Simulation summary

Formula	Symmetry	System	Method	Remark	Enthalpy of formation [eV atom⁻¹]
NbTe	P63/mmc	-	PET-OMat-S (machine-learned potential)	-	-0.02
MoPd	R-3m	-	RPA@r2SCAN	-	0.08
VNbO4	P-421m	-	LAK	doubtful: it includes the strain energy of another functional's geometry	-2.85
W2MoSe3STe2	P1	P1 site ordering, fraction of unlike pairs = 46%	DFT (LDA)	doubtful: it includes the strain energy of another functional's geometry	-0.47
V2W4C3N3	P3m1	-	DFT (LDA)	-	-0.60
Hg2Be5S7	I-4m2	-	SevenNet-0 (machine-learned potential)	-	-0.73
Cu3P2	P42/nmc	-	MACE-MPA-0 (machine-learned potential)	-	0.02
CrMoB2	Amm2	-	DFT-HSE06	doubtful: it includes the strain energy of another functional's geometry	-0.24
Ba2Ca2LiZn	Amm2	-	DFT-r2SCAN	-	-0.06
ordered SrSn0.75Si0.25	Pmm2	-	AM05	doubtful: it includes the strain energy of another functional's geometry	-0.60
Zn7S5SeTe	R3m	-	DFT-HSE06	-	-0.85
BaCdSbF	P4/nmm	-	PBEsol+D3(BJ)	-	-1.84
Ba3Mn2O7	Imm2	-	DFT-r2SCAN	-	-2.63
RbLiPbF6	P312	-	DFT-HSE06	-	-2.50
Nb2Ga	I4/mmm	-	DFT-PBEsol	-	-0.22
Ca2Ni3CuSnSi	P3m1	-	DFT-r2SCAN	-	-0.35
Ti2Ir3Ru3	P-3m1	-	DFT (LDA)	-	-0.45
GeSnO3	R3m	-	rSCAN	-	-1.48
AlGa4NP4	R3m	-	DFT-HSE06	-	-0.45
Fr3K2AgSbP	R3m	-	DFT-PBEsol	-	-0.28
Ti2Sn	P63/mmc	-	AM05	doubtful: it includes the strain energy of another functional's geometry	-0.40
ordered SnSe0.2Te0.8	R-3m	-	MACE-MPA-0 (machine-learned potential)	-	-0.33
Pt2AgSn4	R-3m	-	AM05	doubtful: it includes the strain energy of another functional's geometry	-0.31
ordered Zn0.375Hg0.625Se0.5Te0.5	Cm	Cm site ordering, fraction of unlike pairs = 58%	DFT-PBEsol	-	-0.27
C18H8S4	P21/c	-	SevenNet-0+D3(BJ) (machine-learned potential)	-	0.03
Ca2MgHg4Ga3	P-4m2	-	DFT-r2SCAN	-	-0.34
Ag2HgSnS2Se2	P1	P1 site ordering, fraction of unlike pairs = 50%	DFT-PBEsol	-	-0.18
ordered Ba0.5Ca0.5AgTeF	P4mm	-	DFT (LDA)	-	-2.07
TlFeH6	R-3	-	DFT (LDA)	not the ground state; doubtful: it includes the strain energy of another functional's geometry	0.36
MoInOF2	P4/mmm	-	RPA@r2SCAN	-	-1.58
C5H5Br3GaN	P21/c	-	BEEF-vdW	-	-0.37
TiGeO4	I-4m2	-	RPA@r2SCAN	-	-2.46